Computed values

crystal & symmetry & method & result \\
\hline
MnIr$_3$Al$_2$ & P$\bar{3}$m1 & r²SCAN & absolute value of the spin moment μ$_S$ at the Mn site (SOC included) 3.78 Bohr magnetons \\
Mg$_3$HfPt$_4$ & Pmma & r²SCAN & modulus of rigidity 63.3 GPa; E-modulus 167 GPa; Poisson's coefficient ν 0.32; mass density 13.2 g/cm³; B 153 GPa; universal anisotropy index A^U 0.35 \\
ScAu$_5$Zn$_6$ & Immm & r²SCAN & lightness (L*) 88; a* coordinate in CIELAB color space -2; CIE 1976 b* coordinate 3; CIELAB chroma C* 3 \\
CaScF5 & C2/c & r²SCAN & electron effective mass for density of states calculations 24 mₑ; conduction band effective density of states N$_c$ at 300 K 3e+21 cm⁻³; energy difference between the first and second conduction bands 0.00 eV; hole effective mass m$_p$* 7.6 mₑ; valence-band density-of-states effective mass 7.2 mₑ; effective density of states for holes at T = 300 K 4.8e+20 cm⁻³ \\
NaY(IO$_3$)$_4$ & Cc & r2SCAN+rVV10 & electron mass parallel to the b-axis 2.0 mₑ; electron mass 2° off the c-axis 6.3 mₑ; m$_n$* at 2° to the bc-plane normal 19 mₑ \\
MgGaAlO$_4$ & Imma & r2SCAN + SOC & r²SCAN bandgap including SOC 4.18 eV \\
LaAu$_6$Al & P4/mmm & r²SCAN & magnitude of e²qQ/h at the Al site 0.498 MHz; highest ν$_{NQR}$(Al) 0.149 MHz \\
Ca$_3$Ag$_4$Ge$_4$ & Immm & r²SCAN & volume-specific absorption cross-section σ$_{abs}$/V of a small sphere in H₂O (400–700 nm) 15 μm²/μm³; volume-specific absorption cross-section σ$_{abs}$/V of a small sphere in H₂O (700–1350 nm) 11 μm²/μm³ \\
EuI$_2$·2H$_2$O & C2/c & r2SCAN shifted to the HSE06 gap & n (λ = 589 nm, E nearly ⊥ ab) 1.79; refractive index n along [010] at λ = 589 nm 1.89; refractive index for 589 nm light polarised at an angle of 4° to the a-axis 1.90 \\
Li3Mg5PbBi3 & R3m & r2SCAN + SOC & SOC-induced valence-band spin splitting 0.00 meV; spin splitting Δ$_{CB}$ 0.00 meV \\
ordered Mg$_{0.5}$Cd$_{0.5}$GeO$_3$ & C2/c & HSE & theoretical smallest direct band-gap energy E$_g$,dir 3.92 eV; theoretical band gap with SOC 3.73 eV \\
ordered Mg$_{0.5}$Cd$_{0.5}$Te$_{0.5}$Se$_{0.5}$ & R3m & r2SCAN+rVV10 & in-plane (ab) hole effective mass 0.45 mₑ; hole effective mass along [001] 6.3 mₑ \\